Computed values

formula; symmetry; method; density of states within about 0.2 eV of the Fermi level [states/eV per atom]
CaAu4Ag2 intermetallic; No. 139; r2SCAN; 0.306